| formula | space group | theory | remark | bulk over shear modulus | longitudinal sound speed [km/s] | transverse sound speed [km/s] | mean sound speed [km/s] | Debye temperature [K] | minimum lattice thermal conductivity [W/(m K)] |
|---|---|---|---|---|---|---|---|---|---|
| La2Zn4GaAl3 | P-4m2 | r²SCAN | metallic, and in good metals electrons carry most of the heat | 1.60 | 4.95 | 2.89 | 3.20 | 352 | 0.81 |
| ScPd5Pt6 | Immm | r²SCAN | metallic, and in good metals electrons carry most of the heat | 3.10 | 4.42 | 2.10 | 2.36 | 283 | 0.78 |